Computed values

C22H8F8 (P-1), carbon vacancy defect (VC), 2i position, fractional coordinates 0.37, 0.57, 0.68 by r²SCAN+rVV10 with HSE06 band edges → zero-phonon line for hole capture in charge state -1 2.79 eV, relaxation energy for hole capture in charge state -1 2.07 eV